DFT results

| Formula | Case | Method | Remark | Nearest-neighbor distance d_NN of the projectile at 5.6 fs [Å] | Nearest-neighbor distance d_NN of the projectile at 6.4 fs [Å] | Nearest-neighbor distance d_NN of the projectile at 9.3 fs [Å] | Nearest-neighbor distance d_NN of the projectile at 12.2 fs [Å] | Nearest-neighbor distance d_NN of the projectile at 15.2 fs [Å] | Nearest-neighbor distance d_NN of the projectile at 18.3 fs [Å] |
|---|---|---|---|---|---|---|---|---|---|
| Si(100)-(2×1):H with one H per dimer Si atom | one impact of a neutral 25 eV H atom, θ_i = 0°, b = 1.92 Å from Si at −1.2 Å and 0.14 Å from Si at −2.5 Å relative to the top, T_slab = 0 K, depth positive below the host's top atom and negative above | r2SCAN molecular dynamics | the pseudopotentials make the closest collision's repulsion too low; one trajectory, not a mean | 1.05 | 0.69 | 1.50 | 0.84 | 1.39 | 3.11 |